{"compound": "BiFeO3 (BFO)", "space_group": "P4mm", "system": "+2.4% uniaxial strain along [110]", "method": "r²SCAN", "largest spin moment on one atom [μB]": 3.939, "experimental value": "unstrained BiFeO3 (perovskite, R3c): ordered moment 3.7 μB (for Fe, neutron diffraction)"}
{"compound": "CeBr3 (cerium tribromide)", "space_group": "Cmcm", "method": "rev-vdW-DF2", "largest spin moment on one atom [μB]": 0.986}
{"compound": "YCoF6", "space_group": "R-3", "system": "on the lattice of InCoF6", "method": "HSE06", "largest spin moment on one atom [μB]": 3.329}
{"compound": "Ba2Fe2OSe2F2", "space_group": "I4/mmm", "method": "HSE06", "largest spin moment on one atom [μB]": 3.540}
{"compound": "MgMnBr6 (magnesium manganese bromide)", "space_group": "P312", "method": "WC", "largest spin moment on one atom [μB]": 2.803, "magnetocrystalline anisotropy (positive for an easy axis) [meV/atom]": -0.157, "magnetocrystalline anisotropy per volume (positive for an easy axis) [MJ/m³]": -1.013, "orbital moment of the most magnetic element [μB]": 0.046}
{"compound": "C4H12Br2CuN20", "space_group": "P4nc", "method": "r²SCAN+D3(BJ)", "remark": "doubtful: two programs disagree under rVV10", "largest spin moment on one atom [μB]": 0.687}
{"compound": "C6H23N3NiO7Te", "space_group": "P-1", "method": "rVV10+U", "largest spin moment on one atom [μB]": 1.752}
{"compound": "Ba3FeSn2O9", "space_group": "P-3m1", "system": "+1.6% uniaxial strain along [11-20], other dimensions held", "method": "HSE06", "largest spin moment on one atom [μB]": 3.842}